First-principles data

SiF adsorbed on the Si-terminated C54-TiSi2(111) surface precovered with 17.6 Si atoms/nm², supercell area of 1.36 nm² / optB88-vdW//rev-vdW-DF2 (remark: the same calculation in rev-vdW-DF2 missed its lab check on clean surfaces; the surface itself rearranges; the layer rearranges into a lower form than its reference; the layer has a lower arrangement that the search missed; the search may have missed a lower arrangement of the layer) / formation energy (against HF(g), SiH4(g) and H2(g)): -1.78 eV
substitutional N at the O site in amorphous InGaZnO4, at an O site originally bonded to Ga at 1.92 Å, Zn at 2.00 Å, Ga at 2.11 Å, In at 2.25 Å, Fermi level at the conduction band minimum, against ½N2 and ½O2 / DFT (r2SCAN) (remark: a learned potential made the glass; not checked against measurements, and a related check on crystals missed; a single hole may be bound too weakly; one site in one model) / formation energy (charge 0): 4.81 eV
CH2 adsorbed on Si-terminated t-WSi2(112) / RPBE//rev-vdW-DF2 (remark: the same calculation in rev-vdW-DF2 missed its lab check; the surface itself rearranges) / formation energy (against CH4(g) and H2(g)): 0.93 eV
Ir(cyclo[CCHCHCHCH])(C2H4)2 on Ir(211) / rev-vdW-DF2 (remark: this method missed its lab check) / formation energy (against Ir(s), CH4(g) and H2(g)): 5.91 eV
Al(Me-amd) adsorbed on Rh(111), Me-amd: N,N'-dimethylacetamidinate / rev-vdW-DF2 (remark: this method missed its lab check) / formation energy (against Al(s), CH4(g), NH3(g) and H2(g)): 1.34 eV
CH3C(CH2)NCCH3 adsorbed on Si-terminated CoSi2(111) / r²SCAN+rVV10//rev-vdW-DF2 (remark: the same calculation in rev-vdW-DF2 missed its lab check) / formation energy (against CH4(g), NH3(g) and H2(g)): 5.20 eV
CCHC(CC)CHCHCC adsorbed on Ru(0001) precovered with 7.9 O per nm², 1.02 nm² cell / optB88-vdW//rev-vdW-DF2 (remark: the same calculation in rev-vdW-DF2 missed its lab check on clean surfaces) / formation energy (against CH4(g) and H2(g)): 13.19 eV / change in adsorption energy from the clean surface (positive if weaker): 2.98 eV
H2O impurity (one molecule, intact or as two OH) in amorphous 1:3:6 In-Ga-Zn oxide, mean over sites beside voids, Fermi level at the conduction band minimum, against water vapour / hybrid DFT (HSE06) (remark: a learned potential made the glass; not checked against measurements, and a related check on crystals missed; without dispersion) / formation energy (charge 0, as two hydroxyls): -0.99 eV / formation energy (charge 0, as a whole molecule): -0.55 eV
amorphous indium zinc oxide (In:Zn = 2:1 in atomic ratio) with interstitial fluorine, site of a twofold-coordinated fluoride anion at charge -1, F–In distances of 2.17 and 2.24 Å, Fermi energy at the conduction band edge, with respect to ½F2 / HSE06 (relaxed in HSE06) (remark: a learned potential made the glass; not checked against measurements; one site in one model) / formation energy (charge -1): -2.40 eV
F_O in amorphous In-Ga-Zn-O (In:Ga:Zn = 1:1:4), O site originally coordinated by two Ga (1.85, 1.85 Å) and one Zn (1.92 Å), Fermi level at the CBM, referenced to ½F2 and ½O2 / HISS (remark: a learned potential made the glass; not checked against measurements; one site in one model; the ion has left its site, so it's more like an interstitial near a neutral vacancy; includes a lasting rearrangement of the glass) / formation energy (charge -1): 0.52 eV
F_O in amorphous In-Ga-Zn-O (In:Ga:Zn = 3:2:1), EF = E_CBM, chemical potentials from ½F2 and ½O2, O site with bonds of 1.87 Å to Ga, 2.04 and 2.09 Å to Zn and 2.10 Å to In before substitution / HSE06 (relaxed in HSE06) (remark: a learned potential made the glass; not checked against measurements; one site in one model) / formation energy (charge +1): -0.51 eV / formation energy (charge -1): 1.38 eV
SiHF2 adsorbed at the Ni-terminated (100) face of δ-Ni2Si, with axes b < a < c / r²SCAN+rVV10//rev-vdW-DF2 (remark: the same calculation in rev-vdW-DF2 missed its lab check) / formation energy (against HF(g), SiH4(g) and H2(g)): -4.30 eV
self-trapped holes (a peroxide at charge +2) in amorphous In-Ga oxide (In:Ga = 3:1), on atoms within a few Å of an O site at the top of the valence band, originally bonded to In at 2.05 Å, In at 2.14 Å, In at 2.19 Å, Fermi level at the conduction band minimum, against the perfect film / hybrid DFT (HSE06) (remark: a learned potential made the glass; not checked against measurements, and a related check on crystals missed; one site in one model) / formation energy (charge +2): 2.10 eV
amorphous gallium zinc oxide (Ga:Zn = 5:1 in atomic ratio) with interstitial oxygen, at a site where it rests at charge 0 as a peroxide ion, with O bonded to Ga at 1.90 Å, Ga at 2.23 Å, Zn at 2.36 Å, and O bonded to Ga at 1.96 Å, Ga at 2.08 Å, Fermi level at the conduction band minimum, against ½O2 / DFT (r2SCAN) (remark: a learned potential made the glass; not checked against measurements, and a related check on crystals missed; a single hole may be bound too weakly; one site in one model) / formation energy (charge -1): -0.36 eV
SiC on Al-terminated gamma-TiAl(110) / RPBE//rev-vdW-DF2 (remark: the same calculation in rev-vdW-DF2 missed its lab check) / formation energy (against CH4(g), SiH4(g) and H2(g)): 1.06 eV
Sc(CH3NCH2)(N(CH3)2)2 adsorbed on the (111) surface of Al3Sc terminated by both Al and Sc / RPBE//rev-vdW-DF2 (remark: the same calculation in rev-vdW-DF2 missed its lab check) / formation energy (against Sc(s), CH4(g), NH3(g) and H2(g)): 5.65 eV
interstitial H near the interfaces of HfO2 over SiO2 on Si(001), 0.7 Å into the Si from interface 1, the upper (001) face of Si against SiO2, bonded to 2 Si at charge +1, bonded to 1 Si at charge -1, Fermi level at the VBM of Si, against H2 molecules / DFT (r2SCAN) (remark: one site in one model; not checked against measurements) / formation energy (charge +1): 0.61 eV / formation energy (charge 0): 1.23 eV / formation energy (charge -1): 1.92 eV
V_O defect in the vicinity of the interface between HfO2/SiO2 and Si0.5Ge0.5(001) coherently strained to Si, 2.2 Å into the amorphous SiO2 from interface 1, the upper (001) face of Si0.5Ge0.5 against SiO2, at a site bonded to 2 Si, Fermi level at the VBM of Si0.5Ge0.5, against O2 molecules / hybrid DFT (HSE06) (remark: one site in one model; not checked against measurements) / formation energy (charge 0): 5.41 eV
Cu-precovered (21.9 nm⁻²), Al-terminated θ-CuAl2(001) with adsorbed AlH(CH3), supercell area of 1.46 nm² / rev-vdW-DF2 (remark: this method missed its lab check on clean surfaces; the surface itself rearranges; a bond is so stretched that an adsorbate may be little more than its pieces; the layer rearranges into a lower form than its reference; an adsorbed state may be short-lived; the layer has a lower arrangement that the search missed; the layer is metastable) / formation energy (against Al(s) and CH4(g)): -0.99 eV / change in adsorption energy from the clean surface (positive if weaker): -0.99 eV
atomic O on Cp-precovered Mo(110) (2.3 Cp/nm²), supercell area of 1.75 nm² / r²SCAN+rVV10//rev-vdW-DF2 (remark: the same calculation in rev-vdW-DF2 missed its lab check on clean surfaces) / formation energy (against H2O(g) and H2(g)): -1.99 eV
F_O in amorphous In-Ga-Zn-O (In:Ga:Zn = 1:2:1), EF = E_CBM, chemical potentials from ½F2 and ½O2, O site with bonds of 1.88 Å to Ga, 2.03 and 2.12 Å to Zn and 2.32 Å to In before substitution / HSE06 (relaxed in HSE06) (remark: a learned potential made the glass; not checked against measurements; one site in one model; includes a lasting rearrangement of the glass) / formation energy (charge +1): -0.55 eV / formation energy (charge -1): 0.34 eV
interstitial Cl in non-crystalline In2O3, site where the -1 charge state is a chloride anion, Cl coordinated to three In atoms at 2.58, 2.60 and 2.96 Å, EF at the conduction band edge, with respect to 1/2 Cl2 / DD-PBE0 (remark: a learned potential made the glass; not checked against measurements; one site in one model) / formation energy (charge -1): -0.36 eV
(O2)_i in a-InZnO (In:Zn = 5:1), at a site beside a void where it rests at charge 0 as a triplet O2 molecule, with O bonded to In at 2.37 Å, In at 2.44 Å, and O bonded to no metal, Fermi level at the conduction band minimum, against O2 gas / HISS (remark: a learned potential made the glass; not checked against measurements, and a related check on crystals missed; without dispersion; one site in one model) / formation energy (charge 0): 1.17 eV / formation energy (charge -2): 0.20 eV
MoHCp2 adsorbed on Si-terminated tetragonal MoSi2(112) / r²SCAN+rVV10//rev-vdW-DF2 (remark: the same calculation in rev-vdW-DF2 missed its lab check) / formation energy (against Mo(s), CH4(g) and H2(g)): 11.29 eV
RhHF5 adsorbed on Al/Rh-terminated RhAl(110) / r²SCAN+rVV10//rev-vdW-DF2 (remark: the same calculation in rev-vdW-DF2 missed its lab check; the surface itself rearranges; some starts fell apart, so it may be short-lived) / formation energy (against Rh(s), HF(g) and H2(g)): 0.15 eV
CCNH2 on Ni/Si-terminated NiSi(111) / RPBE//rev-vdW-DF2 (remark: the same calculation in rev-vdW-DF2 missed its lab check) / formation energy (against CH4(g), NH3(g) and H2(g)): 3.83 eV
CHOH/β-Mo2N(001) (mixed Mo/N termination) / r²SCAN+rVV10//rev-vdW-DF2 (remark: the same calculation in rev-vdW-DF2 missed its lab check; the program warned about an electronic state; some starts fell apart, so it may be short-lived) / formation energy (against CH4(g), H2O(g) and H2(g)): 1.09 eV
NH* on Cu(111) / r²SCAN+rVV10//rev-vdW-DF2 (remark: the same calculation in rev-vdW-DF2 missed its lab check) / formation energy (against NH3(g) and H2(g)): 0.55 eV
one added water molecule (whole or as two hydroxyls) in amorphous Ga-Zn oxide (Ga:Zn = 1:2), at a site beside a void where it rests at charge 0 as two hydroxyls, with O bonded to Ga at 1.90 Å, Zn at 2.02 Å, Zn at 2.43 Å, and O bonded to Zn at 1.96 Å, Zn at 1.97 Å, Fermi level at the conduction band minimum, against water vapour / DD-PBE0 (remark: a learned potential made the glass; not checked against measurements, and a related check on crystals missed; without dispersion; one site in one model) / formation energy (charge 0): -0.60 eV
F-doped amorphous In-Zn-O (one F_O, In:Zn = 1:2), averaged over sites, Fermi level at EC, chemical potentials from ½F2 and ½O2 / hybrid DFT (HSE06) (remark: a learned potential made the glass; not checked against measurements; the sites that gave a value needn't be typical; some sites trap no further electrons; some of its traps are shallow in r2SCAN, and may ionise in a larger cell) / formation energy (charge -1): 0.66 eV
interstitial fluorine in amorphous indium gallium zinc oxide (In:Ga:Zn = 3:1:2), site of a twofold-coordinated fluoride anion at charge -1, F–In distances of 2.07 and 2.11 Å, Fermi energy at the conduction band edge, with respect to ½F2 / DFT (r2SCAN) (remark: a learned potential made the glass; not checked against measurements; one site in one model) / formation energy (charge -1): -3.19 eV
SiCl2CH3 adsorbed on Si-terminated ZrSi2(021) (axes c < a < b) / optB88-vdW//rev-vdW-DF2 (remark: the same calculation in rev-vdW-DF2 missed its lab check) / formation energy (against CH4(g), SiH4(g), HCl(g) and H2(g)): -2.73 eV